r²SCAN run on one added water molecule (whole or as two hydroxyls) in amorphous In-Ga oxide (In:Ga = 1:1), charge 0, as two hydroxyls, with O bonded to In at 2.12 Å, In at 2.17 Å, and O bonded to Ga at 1.99 Å, Ga at 2.09 Å, In at 2.27 Å (remark: a learned potential made the glass) finished: highest local vibrational mode frequency of the defect (harmonic, frozen host) = 3538 cm⁻¹, avg. Bader charge per atom of that O = -1.27 e
r²SCAN run on single F-for-O substitution in an amorphous oxide with cation composition In:Ga:Zn = 1:2:1, charge state +1, fluoride ion, bond lengths F–Ga 1.86 Å and F–Zn 1.98 Å (remark: a learned potential made the glass) finished: highest local vibrational mode frequency of the defect (harmonic, frozen host) = 493 cm⁻¹, Bader partial charge on that fluorine = -0.78 e
r²SCAN run on extra H2O (molecular or dissociated to form two hydroxyls) in amorphous Ga2O3, charge 0, as two hydroxyls, with O bonded to Ga at 1.92 Å, Ga at 1.94 Å, and O bonded to Ga at 1.88 Å, Ga at 1.95 Å (remark: a learned potential made the glass) finished: highest local vibrational mode frequency of the defect (harmonic, frozen host) = 3533 cm⁻¹, avg. Bader charge per atom of that O = -1.30 e
r²SCAN run on interstitial fluorine in amorphous In2O3, charge: -1, species: fluoride, F neighbors: In 2.15 Å, In 2.17 Å (remark: a learned potential made the glass) finished: highest local vibrational mode frequency of the defect (harmonic, frozen host) = 426 cm⁻¹, Bader partial charge on that fluorine = -0.80 e
r²SCAN run on extra H2O (molecular or dissociated to form two hydroxyls) in amorphous InGaZnO4, charge 0, as two hydroxyls, with O bonded to Zn at 2.01 Å, Zn at 2.06 Å, In at 2.20 Å, and O bonded to Ga at 2.02 Å, In at 2.12 Å (remark: a learned potential made the glass) finished: highest local vibrational mode frequency of the defect (harmonic, frozen host) = 3806 cm⁻¹, avg. Bader charge per atom of that O = -1.27 e
r²SCAN run on O-site F in amorphous Ga-Zn mixed oxide ([Ga]:[Zn] = 1:5), charge: +1, species: fluoride, F neighbors: Zn 1.92 Å, Zn 1.97 Å (remark: a learned potential made the glass) finished: highest local vibrational mode frequency of the defect (harmonic, frozen host) = 442 cm⁻¹, Bader partial charge on that fluorine = -0.79 e
r²SCAN run on F interstitial in amorphous In-Ga-O (In:Ga = 3:1), charge state -1, fluoride ion, bond lengths F–Ga 2.02 Å, F–In 2.40 and 2.43 Å (remark: a learned potential made the glass) finished: highest local vibrational mode frequency of the defect (harmonic, frozen host) = 329 cm⁻¹, Bader partial charge on that fluorine = -0.80 e
r²SCAN run on single Cl-for-O substitution in an amorphous oxide with cation composition In:Ga:Zn = 2:1:1, charge +1, as a chloride ion, with Cl bonded to In at 2.60 Å, In at 2.61 Å, In at 2.68 Å (remark: a learned potential made the glass) finished: highest local vibrational mode frequency of the defect (harmonic, frozen host) = 236 cm⁻¹, Bader partial charge on that chlorine = -0.66 e